Computed values

| formula | space group | theory | root-mean-square displacement of lanthanum along the c axis at 298 K [angstrom] | rms displacement of La perpendicular to c at 298 K [angstrom] | root-mean-square displacement of oxygen along the c axis at 298 K [angstrom] | rms displacement of O perpendicular to c at 298 K [angstrom] | root-mean-square displacement of sulfur along the c axis at 298 K [angstrom] | rms displacement of S perpendicular to c at 298 K [angstrom] |
|---|---|---|---|---|---|---|---|---|
| La3O3S | R-3 | r2SCAN meta-GGA | 0.072 | 0.072 | 0.088 | 0.089 | 0.079 | 0.088 |